tetragonal ordered LaIn0.2Al0.8 (space group No. 123), neutral La vacancy (site 3 of 3), 40-atom cell, from the pure elements by r2SCAN => defect formation energy 1.97 eV
rhombohedral RbCd4P2As (space group No. 166), neutral P vacancy, 32-atom cell, from the pure elements by PBEsol => defect formation energy 1.44 eV
tetragonal MgPt2Al (space group No. 123), neutral Pt-on-Al antisite, 32-atom cell, from the pure elements by r2SCAN+SOC => defect formation energy 2.05 eV
rhombohedral PtPd3Bi8 (space group No. 148), neutral Bi self-interstitial, 24-atom cell, from the pure elements by r2SCAN+SOC (remark: doubtful: it includes the strain energy of another functional's geometry) => defect formation energy 3.06 eV
hexagonal SrAg3Ga2 (space group No. 191), neutral Sr vacancy, 36-atom cell, from the pure elements by PET-OMat-S (machine-learned potential) => defect formation energy 1.78 eV
rhombohedral Ni (space group No. 166), neutral Ni self-interstitial, 27-atom cell, from the pure elements by r2SCAN => defect formation energy 5.15 eV
ZrRu2Si2 (space group I4/mmm), neutral Si-on-Zr antisite, 25-atom cell, from the pure elements by r2SCAN => defect formation energy 3.96 eV
cubic Mg2Pt6B (space group No. 225), neutral Mg-on-Pt antisite, 36-atom cell, from the pure elements by PET-OMat-S (machine-learned potential) => defect formation energy -0.46 eV